Simulation summary

Task: estimate the DFT-r2SCAN result for intermetallic Sr2AgGa7 (No. 115).
Answer: L* 81, a* -3, CIE b* 1 and chroma C* 3

Q: What does DFT-r2SCAN give for the zirconium palladium arsenide ZrPd5As (No. 123)?
A: The L* is 81, the a* is -1, the CIE b* is 6 and the chroma C* is 6.

Task: estimate the DFT-r2SCAN result for intermetallic HfRhPdZn (No. 119).
Answer: L* 75, a* 3, CIE b* 1 and chroma C* 3

Task: estimate the DFT-r2SCAN result for Tb3Ni6Ga2 (Im-3m).
Answer: L* 85, a* -3, CIE b* 13 and chroma C* 14

Q: What does DFT-r2SCAN give for the yttrium germanide YGe2 (No. 65)?
A: The L* is 80, the a* is 2, the CIE b* is 5 and the chroma C* is 5.

Q: What does DFT-r2SCAN give for Ba2Ag3In5 (P-4m2)?
A: The L* is 82, the a* is -2, the CIE b* is 3 and the chroma C* is 3.

Task: estimate the DFT-r2SCAN result for the aluminum silicide Al4Si (No. 87).
Answer: L* 95, a* 0.00, CIE b* -1 and chroma C* 1

Q: What does DFT-r2SCAN give for the ytterbium palladium germanide YbPd2Ge2 (No. 139)?
A: The L* is 78, the a* is 2, the CIE b* is 17 and the chroma C* is 17.

Task: estimate the DFT-r2SCAN result for Ti2CrIr2AgAl2 (P-4m2).
Answer: L* 77, a* -2, CIE b* 5 and chroma C* 5

Q: What does DFT-r2SCAN give for intermetallic YMn6Ga2Sn4 (No. 191)?
A: The L* is 80, the a* is 0.00, the CIE b* is 7 and the chroma C* is 7.

Task: estimate the DFT-r2SCAN result for the yttrium ruthenium aluminum germanide Y3RuAl3Ge2 (No. 189).
Answer: L* 74, a* 3, CIE b* -4 and chroma C* 5

Q: What does DFT-r2SCAN give for HfTaRu2 (P4/mmm)?
A: The L* is 75, the a* is -4, the CIE b* is -4 and the chroma C* is 5.